compound & symmetry & theory & result \\
\hline
zeta′-Au$_5$Sn & - & r²SCAN & plasma energy ħω_p 6.62 eV; RMS Fermi velocity 10.6 ×10⁵ m/s; figure of merit ρ$_{0λ}$ 12.3 ×10⁻¹⁶ Ω m²; ω$_p$,min 6.01 eV; maximum plasma frequency 6.90 eV; best-axis ρλ 11.2 ×10⁻¹⁶ Ω m² \\
Hf$_2$ZrP & Cmcm & r²SCAN & Fermi-level density of states 0.61 per eV per atom \\
PbCo$_2$Cl$_6$ & C2/m & r2SCAN+U+rVV10 & convex hull distance ΔE$_{hull}$ 115 meV per atom; density ρ 3.61 g/cm³; formation energy with SOC -1.020 eV/atom \\
Hf$_2$Ir$_3$Sn$_2$ & R3m & r²SCAN & average Bader volume of Hf 13.3 Å³; average Bader volume of Ir 22.6 Å³; average Bader volume of Sn 18.5 Å³ \\
Ni$_6$Pt$_5$ & P1 & r²SCAN & elastic stiffness constant C$_{24}$ 7.5 GPa; elastic stiffness constant C$_{25}$ -14.4 GPa; elastic stiffness constant C$_{26}$ 22.5 GPa; elastic stiffness constant C$_{34}$ 9.4 GPa; elastic stiffness constant C$_{35}$ 28.9 GPa; elastic stiffness constant C$_{36}$ -11.7 GPa \\
Bi$_2$TeO$_5$ & P2$_1$/c & r²SCAN & elastic stiffness constant C$_{44}$ 19.1 GPa; elastic stiffness constant C$_{55}$ 26.0 GPa; elastic stiffness constant C$_{66}$ 30.9 GPa; elastic stiffness constant C$_{15}$ 8.2 GPa; elastic stiffness constant C$_{25}$ 19.1 GPa; elastic stiffness constant C$_{35}$ 8.1 GPa \\
double perovskite LiSr2ReO6 & Fm-3m & HSE & calculated smallest direct band-gap energy E$_g$,dir 3.15 eV; calculated E$_{gap}$ with SO coupling 3.05 eV; calculated smallest same-k valence-to-conduction gap with SOC 3.13 eV \\
La$_4$BiTe$_7$ & P-4m2 & r2SCAN+rVV10 & small-sphere absorption in water over the 400–700 nm range 11 μm²/μm³; small-sphere absorption in water over the 700–1350 nm range 14 μm²/μm³ \\
Hf$_3$CuZn$_{12}$ & P4/mmm & r²SCAN & plasma energy ħω_p 4.69 eV; RMS Fermi velocity 6.29 ×10⁵ m/s; figure of merit ρ$_{0λ}$ 15.1 ×10⁻¹⁶ Ω m²; ω$_p$,min 3.04 eV; maximum plasma frequency 5.33 eV; best-axis ρλ 12.0 ×10⁻¹⁶ Ω m² \\
Hf$_6$BBi$_2$ & P-62m & r²SCAN & L* 77; CIELAB a* -2; colour coordinate b* 7; C* 7 \\
Y$_2$RuRhAl & Imm2 & r²SCAN & interband contribution to ε$_2$ at 3 eV 18; interband contribution to ε$_2$ at 5 eV 6.4 \\
CuC$_2$NH$_2$Br & P-1 & r2SCAN+rVV10 & formation enthalpy -0.10 eV/atom \\
Sr2InSbO6 & C2/m & r²SCAN & modulus of the indium nuclear quadrupole coupling e²Qq/h 19.7 MHz; highest nuclear quadrupole resonance frequency of indium 3.02 MHz; V$_{zz}$ at the Sb nucleus 0.74 ×10²¹ V/m²; Sb quadrupolar asymmetry parameter η$_Q$ 0.74; modulus of the antimony nuclear quadrupole coupling e²Qq/h 9.72 MHz; highest nuclear quadrupole resonance frequency of antimony 2.68 MHz \\
Li3TbHo2Se6 & C2/m & r2SCAN shifted to the HSE06 gap & refractive index along c* at a wavelength of 589 nm 2.54; refractive index along the a axis at 589 nm 2.69; refractive index at 589 nm for light polarized along b 2.69 \\
BaLaAu$_2$ & Pmn2$_1$ & r²SCAN & interband contribution to ε$_2$ at 3 eV 7.2; interband contribution to ε$_2$ at 5 eV 6.2 \\
Sc2Pt4ZnSi3 & P-4m2 & r²SCAN & formation enthalpy -0.98 eV/atom \\
Ni3Pd12Zn & P4/mmm & r²SCAN & total magnetic moment per atom 0.39 μB per atom \\
ordered Cs$_{0.25}$Rb$_{0.25}$K$_{0.5}$H & I4/mmm & HSE & calculated smallest direct band-gap energy E$_g$,dir 3.31 eV; calculated E$_{gap}$ with SO coupling 3.30 eV \\
PaRu$_3$Ga$_2$ & P-3m1 & r²SCAN & unscreened Drude ħω_p 4.05 eV; minimum principal-axis bare plasma energy ħω_p,min 3.98 eV; energy of the lowest plasmon mode 15.84 eV; percentage of solar radiation absorbed by an opaque slab 47 %; visible transmittance T$_{vis}$ at a film thickness of 10 nm 19 %; hyperbolic spectral bandwidth Δ(ħω) 0.00 eV \\
HfCuZn11 & C2/m & r²SCAN & interband contribution to ε$_2$ at 3 eV 24; interband contribution to ε$_2$ at 5 eV 5.8 \\
SrAg$_6$Zn$_2$ & P4/mmm & r²SCAN & unscreened Drude ħω_p 5.49 eV; minimum principal-axis bare plasma energy ħω_p,min 4.89 eV; energy of the lowest plasmon mode 7.45 eV; −ε$_1$/ε$_2$ at 633 nm 2.3; percentage of solar radiation absorbed by an opaque slab 17 %; visible transmittance T$_{vis}$ at a film thickness of 10 nm 40 % \\
CaTeSe$_2$ & P4/mmm & r2SCAN+rVV10 & small-sphere absorption in water over the 400–700 nm range 76 μm²/μm³; small-sphere absorption in water over the 700–1350 nm range 0.61 μm²/μm³ \\
ZnPSeS$_2$ & C2/m & r2SCAN+rVV10 & convex hull distance ΔE$_{hull}$ 5 meV per atom; cohesive energy 3.29 eV/atom; density ρ 3.78 g/cm³ \\
LiTl(IO3)4 & P-1 & r2SCAN+rVV10 & convex hull distance ΔE$_{hull}$ 0.0 meV per atom; cohesive energy 3.05 eV/atom; density ρ 5.55 g/cm³; formation energy with SOC -0.590 eV/atom \\
C8H24Cl2CuN4O8 & P-1 & r2SCAN+rVV10 & 2p orbital population per N atom (occupied states) 3.6; centre of gravity of the occupied N 2p states with respect to the top of the valence band -5.80 eV; 1s orbital population per H atom (occupied states) 0.6; centre of gravity of the occupied H 1s states with respect to the top of the valence band -5.93 eV; 3d orbital population per Cu atom (occupied states) 9.4; centre of gravity of the occupied Cu 3d states with respect to the top of the valence band -2.32 eV \\
NaSn2Sb2 & R-3m & r2SCAN+rVV10 & formation enthalpy -0.20 eV/atom \\
Th$_5$Os$_2$Au$_2$ & Cmce & r²SCAN & average Bader volume of Th 23.6 Å³; average Bader volume of Os 26.8 Å³; average Bader volume of Au 32.3 Å³ \\
chlorogermane & Cmc2$_1$ & r2SCAN+rVV10 & pressure coefficient of the band gap dE_g/dP -93.1 meV/GPa; calculated band-gap deformation potential dE_g/d ln V 0.82 eV; calculated hydrostatic deformation potential of the lowest direct gap (dE/d ln V) 0.77 eV; K 8.8 GPa \\
rhombohedral lithium niobate & R3c & r²SCAN & in-plane (ab) electron effective mass 1.9 m_0; electron effective mass along the c axis 1.2 m_0 \\
BaYNiSe$_3$ & Cmcm & r2SCAN+rVV10 & largest spin magnetic moment in an atom-centered sphere 0.88 μB \\
HfSi$_2$O$_6$ & C2/c & r²SCAN & elastic stiffness constant C$_{46}$ -7.9 GPa \\
NaCuHfSe$_2$S & Cmcm & r²SCAN & calculated E$_g$ 0.69 eV \\